{"compound": "amorphous In-Ga-Zn oxide (In:Ga:Zn = 1:3:2)", "system": "In atom (bonded to 5 O; to 6 O without the defect; 2.44 Å from the defect) at an O vacancy with one H 2.1 Å away (charge -1; as H on metal; the missing O was bonded to 1 In, 1 Ga and 1 Zn; the metals nearest to the vacant site are Zn at 1.5 Å, Ga at 1.6 Å, In at 2.4 Å, Ga at 3.1 Å and Zn at 3.3 Å)", "method": "r2SCAN", "remark": "not checked against measurements; a learned potential made the glass; the structure isn't a minimum in HSE06; metals trap two of the electrons, and in HSE06 such forms are almost never as stable as charge +1; without the cell's charged background, about 0.2 eV higher per unit of positive charge; with the core hole its sign may differ", "initial-state ΔBE(In 1s) vs. the In mean in the defect-free film [eV]": 0.38, "initial-state In 1s core-level shift (CLS) from the same atom's binding energy in the pristine structure [eV]": 0.33}
{"compound": "indium gallium oxide (amorphous, 3 In per 1 Ga)", "system": "In atom (bonded to 5 O; to 6 O without the defect; 3.92 Å from the defect) at interstitial H (charge -1; as a hydroxyl; nearest metals In at 2.4 Å, In at 2.6 Å, In at 2.8 Å, In at 2.8 Å and In at 3.5 Å)", "method": "r2SCAN", "remark": "not checked against measurements; a learned potential made the glass; it may ionize in a larger cell; metals trap two of the electrons, and in HSE06 such forms are almost never as stable as charge +1; includes a lasting rearrangement of the glass; without the cell's charged background, about 0.2 eV higher per unit of positive charge; with the core hole its sign may differ", "initial-state ΔBE(In 1s) vs. the In mean in the defect-free film [eV]": 0.12, "initial-state In 1s core-level shift (CLS) from the same atom's binding energy in the pristine structure [eV]": 0.40}
{"compound": "amorphous InGaZnO_x (In/Ga/Zn molar ratio 3/2/1)", "system": "In atom (with a share of the trapped electrons; neighbours O at 2.11, 2.22 and 2.25 Å; nearest metal In at 2.92 Å; 2.64 Å from the defect) at interstitial H (charge -1; as a hydroxyl; nearest metals Ga at 2.3 Å, Ga at 2.5 Å, In at 2.6 Å, In at 3.1 Å and In at 3.2 Å)", "method": "r2SCAN", "remark": "not checked against measurements; a learned potential made the glass; metals trap two of the electrons, and in HSE06 such forms are almost never as stable as charge +1; includes a lasting rearrangement of the glass; without the cell's charged background, about 0.2 eV higher per unit of positive charge; with the core hole its sign may differ", "initial-state ΔBE(In 1s) vs. the In mean in the defect-free film [eV]": 0.35, "initial-state In 1s core-level shift (CLS) from the same atom's binding energy in the pristine structure [eV]": -0.08}
{"compound": "amorphous In-Ga oxide (In:Ga = 1:5)", "system": "In atom (bonded to 5 O; 3.90 Å from the defect) at interstitial H (charge -1; as a hydroxyl; nearest metals Ga at 2.3 Å, Ga at 2.5 Å, Ga at 2.6 Å, Ga at 2.7 Å and Ga at 2.9 Å)", "method": "r2SCAN", "remark": "not checked against measurements; a learned potential made the glass; metals trap two of the electrons, and in HSE06 such forms are almost never as stable as charge +1; includes a lasting rearrangement of the glass; without the cell's charged background, about 0.2 eV higher per unit of positive charge; with the core hole its sign may differ", "initial-state ΔBE(In 1s) vs. the In mean in the defect-free film [eV]": -0.01, "initial-state In 1s core-level shift (CLS) from the same atom's binding energy in the pristine structure [eV]": -0.24}
{"compound": "In2O3 (amorphous)", "system": "In atom (bonded to 6 O; 2.61 Å from the defect) at interstitial H (charge -1; as a hydroxyl; nearest metals In at 2.5 Å, In at 2.6 Å, In at 2.7 Å, In at 2.9 Å and In at 3.0 Å)", "method": "r2SCAN", "remark": "not checked against measurements; a learned potential made the glass; it may ionize in a larger cell; metals trap two of the electrons, and in HSE06 such forms are almost never as stable as charge +1; without the cell's charged background, about 0.2 eV higher per unit of positive charge; with the core hole its sign may differ", "initial-state ΔBE(In 1s) vs. the In mean in the defect-free film [eV]": 0.02, "initial-state In 1s core-level shift (CLS) from the same atom's binding energy in the pristine structure [eV]": 0.15}
{"compound": "indium gallium oxide (amorphous, 2 In per 1 Ga)", "system": "In atom (bonded to 4 O; to 5 O without the defect; 3.03 Å from the defect) at interstitial H (charge -1; as a hydroxyl; nearest metals In at 2.8 Å, In at 2.8 Å, In at 3.0 Å, In at 3.0 Å and In at 3.2 Å)", "method": "r2SCAN", "remark": "not checked against measurements; a learned potential made the glass; metals trap two of the electrons, and in HSE06 such forms are almost never as stable as charge +1; includes a lasting rearrangement of the glass; without the cell's charged background, about 0.2 eV higher per unit of positive charge; with the core hole its sign may differ", "initial-state ΔBE(In 1s) vs. the In mean in the defect-free film [eV]": 0.17, "initial-state In 1s core-level shift (CLS) from the same atom's binding energy in the pristine structure [eV]": 0.19}
{"compound": "amorphous In-Zn oxide (In:Zn = 5:1)", "system": "In atom (bonded to 5 O; 2.85 Å from the defect) at an O vacancy holding one H (charge -1; as H on metal; the missing O was bonded to 4 In; nearest metals In at 1.7 Å, In at 2.4 Å, In at 2.4 Å, In at 2.8 Å and Zn at 3.4 Å)", "method": "r2SCAN", "remark": "not checked against measurements; a learned potential made the glass; metals trap two of the electrons, and in HSE06 such forms are almost never as stable as charge +1; without the cell's charged background, about 0.2 eV higher per unit of positive charge; with the core hole its sign may differ", "initial-state ΔBE(In 1s) vs. the In mean in the defect-free film [eV]": 0.24, "initial-state In 1s core-level shift (CLS) from the same atom's binding energy in the pristine structure [eV]": -0.04}
{"compound": "amorphous In-Zn oxide (In:Zn = 1:1)", "system": "In atom (bonded to 6 O; 2.95 Å from the defect) at interstitial H (charge +1; as a hydroxyl; nearest metals Zn at 2.5 Å, Zn at 2.5 Å, In at 2.7 Å, In at 3.0 Å and In at 3.0 Å)", "method": "r2SCAN", "remark": "not checked against measurements; a learned potential made the glass; without the cell's charged background, about 0.2 eV higher per unit of positive charge; with the core hole its sign may differ", "initial-state ΔBE(In 1s) vs. the In mean in the defect-free film [eV]": 0.15, "initial-state In 1s core-level shift (CLS) from the same atom's binding energy in the pristine structure [eV]": -0.05}
{"compound": "amorphous InGaZnO_x (In/Ga/Zn molar ratio 2/3/1)", "system": "In atom (with a share of the trapped electrons; neighbours O at 2.14, 2.19 and 2.23 Å; nearest metal Ga at 2.99 Å; 1.63 Å from the defect) at an O vacancy (charge 0; the missing O was bonded to 1 In and 2 Ga; nearest metals In at 1.6 Å, Ga at 1.8 Å, Ga at 2.1 Å, In at 2.9 Å and In at 3.6 Å)", "method": "r2SCAN", "remark": "not checked against measurements; a learned potential made the glass; with the core hole its sign may differ", "initial-state ΔBE(In 1s) vs. the In mean in the defect-free film [eV]": -0.01, "initial-state In 1s core-level shift (CLS) from the same atom's binding energy in the pristine structure [eV]": -0.11}
{"compound": "amorphous InGaZnO_x (In/Ga/Zn molar ratio 2/1/2)", "system": "In atom (bonded to 6 O; to 5 O without the defect; 2.67 Å from the defect) at interstitial H (charge +1; as a hydroxyl; nearest metals Zn at 2.4 Å, In at 2.7 Å, In at 2.7 Å, In at 2.8 Å and Zn at 2.9 Å)", "method": "r2SCAN", "remark": "not checked against measurements; a learned potential made the glass; without the cell's charged background, about 0.2 eV higher per unit of positive charge; with the core hole its sign may differ", "initial-state ΔBE(In 1s) vs. the In mean in the defect-free film [eV]": 0.42, "initial-state In 1s core-level shift (CLS) from the same atom's binding energy in the pristine structure [eV]": -0.05}
{"compound": "amorphous InGaZnO_x (In/Ga/Zn molar ratio 5/1/3)", "system": "In atom (bonded to 5 O; 2.58 Å from the defect) at interstitial H (charge +1; as a hydroxyl; nearest metals In at 2.6 Å, In at 2.6 Å, In at 2.7 Å, In at 2.7 Å and In at 2.8 Å)", "method": "r2SCAN", "remark": "not checked against measurements; a learned potential made the glass; without the cell's charged background, about 0.2 eV higher per unit of positive charge; with the core hole its sign may differ", "initial-state ΔBE(In 1s) vs. the In mean in the defect-free film [eV]": 0.47, "initial-state In 1s core-level shift (CLS) from the same atom's binding energy in the pristine structure [eV]": 0.09}
{"compound": "indium gallium oxide (amorphous, 1 In per 1 Ga)", "system": "In atom (bonded to 6 O; 2.82 Å from the defect) at interstitial H (charge +1; as a hydroxyl; nearest metals In at 2.5 Å, Ga at 2.7 Å, In at 2.7 Å, In at 2.8 Å and Ga at 2.9 Å)", "method": "r2SCAN", "remark": "not checked against measurements; a learned potential made the glass; without the cell's charged background, about 0.2 eV higher per unit of positive charge; with the core hole its sign may differ", "initial-state ΔBE(In 1s) vs. the In mean in the defect-free film [eV]": -0.46, "initial-state In 1s core-level shift (CLS) from the same atom's binding energy in the pristine structure [eV]": 0.14}
{"compound": "amorphous InGaZnO4", "system": "In atom (bonded to 6 O; to 5 O without the defect; 2.73 Å from the defect) at interstitial H (charge +1; as a hydroxyl; nearest metals Ga at 2.6 Å, In at 2.7 Å, In at 2.7 Å, Ga at 3.0 Å and Zn at 3.4 Å)", "method": "r2SCAN", "remark": "not checked against measurements; a learned potential made the glass; includes a lasting rearrangement of the glass; without the cell's charged background, about 0.2 eV higher per unit of positive charge; with the core hole its sign may differ", "initial-state ΔBE(In 1s) vs. the In mean in the defect-free film [eV]": 0.26, "initial-state In 1s core-level shift (CLS) from the same atom's binding energy in the pristine structure [eV]": 0.09}
{"compound": "amorphous InGaZnO_x (In/Ga/Zn molar ratio 1/1/2)", "system": "In atom (bonded to 6 O; 2.63 Å from the defect) at interstitial H (charge -1; as a hydroxyl; nearest metals Zn at 2.4 Å, In at 2.6 Å, In at 2.7 Å, Ga at 2.9 Å and Zn at 2.9 Å)", "method": "r2SCAN", "remark": "not checked against measurements; a learned potential made the glass; it may ionize in a larger cell; metals trap two of the electrons, and in HSE06 such forms are almost never as stable as charge +1; includes a lasting rearrangement of the glass; without the cell's charged background, about 0.2 eV higher per unit of positive charge; with the core hole its sign may differ", "initial-state ΔBE(In 1s) vs. the In mean in the defect-free film [eV]": 0.23, "initial-state In 1s core-level shift (CLS) from the same atom's binding energy in the pristine structure [eV]": 0.13}
{"compound": "indium zinc oxide (amorphous, 1 In per 5 Zn)", "system": "In atom (bonded to 5 O; 3.07 Å from the defect) at interstitial H (charge -1; as H on metal; nearest metals Zn at 1.6 Å, Zn at 1.7 Å, Zn at 2.4 Å, Zn at 2.5 Å and In at 3.1 Å)", "method": "r2SCAN", "remark": "not checked against measurements; a learned potential made the glass; usually not the lowest form at this charge; without the cell's charged background, about 0.2 eV higher per unit of positive charge; with the core hole its sign may differ", "initial-state ΔBE(In 1s) vs. the In mean in the defect-free film [eV]": -0.14, "initial-state In 1s core-level shift (CLS) from the same atom's binding energy in the pristine structure [eV]": -0.06}
{"compound": "amorphous InGaZnO_x (In/Ga/Zn molar ratio 5/1/6)", "system": "In atom (neighbours O at 2.12, 2.15, 2.15, 2.18 and 2.34 Å; nearest metal Zn at 2.99 Å), no defects, quench #6", "method": "r2SCAN", "remark": "not checked against measurements; a learned potential made the glass", "initial-state ΔBE(In 1s) vs. the In mean in the defect-free film [eV]": 0.01}
{"compound": "amorphous InGaZnO_x (In/Ga/Zn molar ratio 4/1/1)", "system": "In atom (bonded to 5 O; 3.02 Å from the defect) at interstitial H (charge +1; as a hydroxyl; nearest metals Ga at 2.7 Å, In at 2.7 Å, In at 2.8 Å, In at 2.9 Å and In at 3.0 Å)", "method": "r2SCAN", "remark": "not checked against measurements; a learned potential made the glass; includes a lasting rearrangement of the glass; without the cell's charged background, about 0.2 eV higher per unit of positive charge; with the core hole its sign may differ", "initial-state ΔBE(In 1s) vs. the In mean in the defect-free film [eV]": 0.00, "initial-state In 1s core-level shift (CLS) from the same atom's binding energy in the pristine structure [eV]": 0.14}
{"compound": "amorphous InGaZnO_x (In/Ga/Zn molar ratio 3/1/2)", "system": "In atom (bonded to 5 O and 1 H; to 6 O without the defect; 2.07 Å from the defect) at an O vacancy holding one H (charge -1; as H on metal; the missing O was bonded to 1 In, 1 Ga and 2 Zn; nearest metals Ga at 2.0 Å, Zn at 2.1 Å, Zn at 2.1 Å, In at 2.5 Å and Ga at 3.3 Å)", "method": "r2SCAN", "remark": "not checked against measurements; a learned potential made the glass; it may ionize in a larger cell; metals trap two of the electrons, and in HSE06 such forms are almost never as stable as charge +1; without the cell's charged background, about 0.2 eV higher per unit of positive charge; with the core hole its sign may differ", "initial-state ΔBE(In 1s) vs. the In mean in the defect-free film [eV]": 0.14, "initial-state In 1s core-level shift (CLS) from the same atom's binding energy in the pristine structure [eV]": -0.07}
{"compound": "indium zinc oxide (amorphous, 2 In per 1 Zn)", "system": "In atom (bonded to 6 O; 3.84 Å from the defect) at an O vacancy holding one H (charge +1; as H on metal; the missing O was bonded to 2 In and 1 Zn; nearest metals Zn at 1.8 Å, In at 2.1 Å, In at 2.6 Å, In at 3.7 Å and Zn at 3.8 Å)", "method": "r2SCAN", "remark": "not checked against measurements; a learned potential made the glass; includes a lasting rearrangement of the glass; without the cell's charged background, about 0.2 eV higher per unit of positive charge; with the core hole its sign may differ", "initial-state ΔBE(In 1s) vs. the In mean in the defect-free film [eV]": -0.20, "initial-state In 1s core-level shift (CLS) from the same atom's binding energy in the pristine structure [eV]": 0.14}
{"compound": "indium gallium oxide (amorphous, 1 In per 2 Ga)", "system": "In atom (bonded to 6 O; to 5 O without the defect; 2.61 Å from the defect) at interstitial H (charge +1; as a hydroxyl; nearest metals Ga at 2.5 Å, In at 2.6 Å, Ga at 2.7 Å, Ga at 2.8 Å and In at 3.2 Å)", "method": "r2SCAN", "remark": "not checked against measurements; a learned potential made the glass; without the cell's charged background, about 0.2 eV higher per unit of positive charge; with the core hole its sign may differ", "initial-state ΔBE(In 1s) vs. the In mean in the defect-free film [eV]": 0.66, "initial-state In 1s core-level shift (CLS) from the same atom's binding energy in the pristine structure [eV]": 0.26}
{"compound": "amorphous In-Ga-Zn oxide (In:Ga:Zn = 3:1:1)", "system": "In atom (bonded to 5 O; 3.39 Å from the defect) at an O vacancy holding one H (charge +1; as H on metal; the missing O was bonded to 2 In and 2 Zn; nearest metals Zn at 1.7 Å, Zn at 1.8 Å, In at 2.5 Å, In at 2.7 Å and Zn at 3.6 Å)", "method": "r2SCAN", "remark": "not checked against measurements; a learned potential made the glass; without the cell's charged background, about 0.2 eV higher per unit of positive charge; with the core hole its sign may differ", "initial-state ΔBE(In 1s) vs. the In mean in the defect-free film [eV]": 0.09, "initial-state In 1s core-level shift (CLS) from the same atom's binding energy in the pristine structure [eV]": 0.08}
{"compound": "amorphous In-Ga-Zn oxide (In:Ga:Zn = 2:1:1)", "system": "In atom (neighbours O at 2.12, 2.18, 2.21 and 2.31 Å; H at 1.74 Å; nearest metal Ga at 3.02 Å; 1.74 Å from the defect) at an O vacancy with one H 2.1 Å away (charge -1; as H on metal; the missing O was bonded to 2 In and 1 Ga; the metals nearest to the vacant site are Ga at 1.5 Å, In at 1.7 Å, In at 2.3 Å, Ga at 3.8 Å and In at 3.9 Å)", "method": "r2SCAN", "remark": "not checked against measurements; a learned potential made the glass; metals trap two of the electrons, and in HSE06 such forms are almost never as stable as charge +1; without the cell's charged background, about 0.2 eV higher per unit of positive charge; with the core hole its sign may differ", "initial-state ΔBE(In 1s) vs. the In mean in the defect-free film [eV]": 0.26, "initial-state In 1s core-level shift (CLS) from the same atom's binding energy in the pristine structure [eV]": 0.16}
{"compound": "amorphous InGaZnO_x (In/Ga/Zn molar ratio 10/1/1)", "system": "In atom (bonded to 5 O and 1 H; to 5 O without the defect; 2.13 Å from the defect) at an O vacancy holding one H (charge -1; as H on metal; the missing O was bonded to 3 In and 1 Ga; nearest metals In at 1.8 Å, Ga at 1.9 Å, In at 2.4 Å, In at 2.8 Å and In at 3.4 Å)", "method": "r2SCAN", "remark": "not checked against measurements; a learned potential made the glass; it may ionize in a larger cell; metals trap two of the electrons, and in HSE06 such forms are almost never as stable as charge +1; without the cell's charged background, about 0.2 eV higher per unit of positive charge; with the core hole its sign may differ", "initial-state ΔBE(In 1s) vs. the In mean in the defect-free film [eV]": 0.37, "initial-state In 1s core-level shift (CLS) from the same atom's binding energy in the pristine structure [eV]": -0.03}
{"compound": "amorphous In-Ga-Zn oxide (In:Ga:Zn = 1:2:1)", "system": "In atom (bonded to 6 O; to 7 O without the defect; 2.33 Å from the defect) at an O vacancy (charge 0; the missing O was bonded to 1 In and 2 Ga; nearest metals Ga at 1.5 Å, Ga at 1.6 Å, In at 2.3 Å, Zn at 2.9 Å and Zn at 2.9 Å)", "method": "r2SCAN", "remark": "not checked against measurements; a learned potential made the glass; with the core hole its sign may differ", "initial-state ΔBE(In 1s) vs. the In mean in the defect-free film [eV]": 0.25, "initial-state In 1s core-level shift (CLS) from the same atom's binding energy in the pristine structure [eV]": 0.25}
{"compound": "amorphous InGaZnO_x (In/Ga/Zn molar ratio 1/4/1)", "system": "In atom (bonded to 5 O; to 6 O without the defect; 3.96 Å from the defect) at an O vacancy (charge +2; the missing O was bonded to 2 Ga and 1 Zn; nearest metals Zn at 2.0 Å, Ga at 2.4 Å, Ga at 3.0 Å, Zn at 3.5 Å and In at 3.6 Å)", "method": "r2SCAN", "remark": "not checked against measurements; a learned potential made the glass; without the cell's charged background, about 0.2 eV higher per unit of positive charge; with the core hole its sign may differ", "initial-state ΔBE(In 1s) vs. the In mean in the defect-free film [eV]": -0.17, "initial-state In 1s core-level shift (CLS) from the same atom's binding energy in the pristine structure [eV]": 0.26}
{"compound": "amorphous In-Ga-Zn oxide (In:Ga:Zn = 2:1:3)", "system": "In atom (bonded to 5 O; 2.18 Å from the defect) at an O vacancy (charge 0; the missing O was bonded to 2 In and 1 Zn; nearest metals Zn at 1.3 Å, In at 2.1 Å, In at 2.2 Å, Ga at 2.9 Å and Ga at 3.0 Å)", "method": "r2SCAN", "remark": "not checked against measurements; a learned potential made the glass; with the core hole its sign may differ", "initial-state ΔBE(In 1s) vs. the In mean in the defect-free film [eV]": 0.76, "initial-state In 1s core-level shift (CLS) from the same atom's binding energy in the pristine structure [eV]": 0.42}
{"compound": "amorphous InGaZnO_x (In/Ga/Zn molar ratio 4/2/3)", "system": "In atom (bonded to 5 O; to 6 O without the defect; 2.16 Å from the defect) at an O vacancy with one H 3.5 Å away (charge -1; as H on metal; the missing O was bonded to 3 In and 1 Zn; the metals nearest to the vacant site are In at 1.9 Å, In at 2.2 Å, In at 2.2 Å, In at 2.4 Å and Zn at 2.9 Å)", "method": "r2SCAN", "remark": "not checked against measurements; a learned potential made the glass; it may ionize in a larger cell; metals trap two of the electrons, and in HSE06 such forms are almost never as stable as charge +1; without the cell's charged background, about 0.2 eV higher per unit of positive charge; with the core hole its sign may differ", "initial-state ΔBE(In 1s) vs. the In mean in the defect-free film [eV]": 0.33, "initial-state In 1s core-level shift (CLS) from the same atom's binding energy in the pristine structure [eV]": 0.64}